Calculated properties

- low-density amorphous InGaZnO<sub>4</sub> (5.24 g/cm³), O atom (bonded to 2 In and 1 Ga at 1.82 to 2.13 Å), defect-free, melt-quenched sample 7: r2SCAN with semicore states (remark: such values missed their lab check; a learned potential made the glass) ¹⁷O C_Q 4.44 MHz